RuWN [P4/nmm]; PET-MAD-S 1.6 (machine-learned potential) (remark: without LO-TO splitting); highest phonon wavenumber at q = 0 (without LO–TO splitting) 684 cm⁻¹
wurtzite cadmium(II) selenide, pressurized to 4 GPa; DFT-PBEsol (remark: without LO-TO splitting); highest phonon wavenumber at q = 0 (without LO–TO splitting) 206 cm⁻¹
Zr2HfCN2 [I4/mmm]; DFT-PBEsol (remark: without LO-TO splitting); highest phonon wavenumber at q = 0 (without LO–TO splitting) 566 cm⁻¹
LiMgPdCd [F-43m]; DFT-PBE (remark: without LO-TO splitting); highest phonon wavenumber at q = 0 (without LO–TO splitting) 338 cm⁻¹